DFT results

## near-interfacial V_O defect with one H atom added, a-Al2O3 on a-InGaZnO4, 2.4 angstroms inside the InGaZnO4 (amorphous) from interface 1
r²SCAN results
remark: one site in one model; one charge is only metastable; the passivant doesn't stay bonded at the defect; a nearby site is lower; a lower state of another sort isn't counted; includes a wider rearrangement of the stack; its depth differs with its charge; the same calculation in HSE06 missed its lab check
(+3/+2) charge transition level above the a-InGaZnO4 VBM: 3.65 eV

## C replacing O near the amorphous SiO2/amorphous InGaZnO4 interface (structural model 2), 2.0 angstroms inside the InGaZnO4 (amorphous) from interface 1
TASK results
remark: one site in one model; a metastable level in HSE06; a nearby site is lower; a lower state of another sort isn't counted; includes a wider rearrangement of the stack; the same calculation in HSE06 missed its lab check
(+2/+1) charge transition level above the a-InGaZnO4 VBM: 1.41 eV

## an O vacancy near the interface of amorphous HfO2 on amorphous InGaZnO4, 6.5 Å into the amorphous InGaZnO4 from interface 2, at a site bonded to 1 Ga + 1 In + 1 Zn
HSE06 results
remark: one site in one model; one charge is only metastable; the glass itself may hold the carrier; a nearby site is lower; a lower state of another sort isn't counted; a lower structure may be missing; this method missed its lab check
(+2/+1) charge transition level above the a-InGaZnO4 VBM: 2.69 eV
E_CBM(a-InGaZnO4) − ε(+2/+1): -0.07 eV
(+2/+1) charge transition level above the a-HfO2 VBM: 2.13 eV
E_CBM(a-HfO2) − ε(+2/+1): 3.42 eV